SrGeSb2O8 [C2/m, no. 12] was studied in vdW-DF3-opt1, where its volume per atom equals 14 Å³ per atom.
AlRuGa [Pmmm, no. 47] was studied in HSE06 hybrid DFT, where its volume per atom equals 17 Å³ per atom.
Ca3SeC3 [P-6m2, no. 187] (-0.75% uniaxial strain along [0001]) was studied in B3LYP, where its volume per atom equals 19 Å³ per atom.
Li2SnBr6 [R-3, no. 148] (at 4 GPa) was studied in HSE06+D3, where its volume per atom equals 23 Å³ per atom.
Within r2SCAN meta-GGA, Nb2Pd [I4/mcm] (-0.8% biaxial strain in the (001) plane) is found to have a volume per atom of 17 Å³ per atom.
ordered Ba0.5Ca0.5As [P-6m2, no. 187] was studied in optB88-vdW, where its volume per atom equals 32 Å³ per atom.
Within GFN1-xTB (tight binding), GaAl4As4Sb [I-4m2, no. 119] is found to have a volume per atom of 23 Å³ per atom.
In3AlAs3Sb [Pmm2, no. 25] (at 0.5 GPa) was studied in GGA-PBEsol, where its volume per atom equals 28 Å³ per atom.